First-principles data

crystal & symmetry & functional & average high-frequency dielectric constant & direction-averaged n(0) \\
\hline
AlSbO4 & P2/c & r2SCAN+D3(BJ) & 3.752 & 1.937 \\